Simulation summary

At the r²SCAN level, CaWO4 (space group P2/c) shows a Bader volume averaged over Ca sites of 11.6 Å3, a Bader volume averaged over W sites of 9.1 Å3 and a Bader volume averaged over O sites of 13.9 Å3.
According to r²SCAN, CaYNi4 (space group F-43m) has a Bader volume averaged over Ca sites of 12.0 Å3, a Bader volume averaged over Y sites of 14.9 Å3 and a Bader volume averaged over Ni sites of 15.8 Å3.